DFT results

Compound & Symmetry & Functional & Remark & Mean electron effective mass [electron masses] \\
\hline
Ca2NiWO6 & Fm-3m & LDA+U & doubtful & 2.51 \\
trigonal Zn3Cd3SSe5 & P3m1, #156 & GGA-PBEsol & - & 0.08 \\